Simulation summary

When CaMg$_4$Ga$_2$ (space group P4$_2$/mnm) is calculated with r2SCAN, the E$_f$ is -0.24 eV per atom.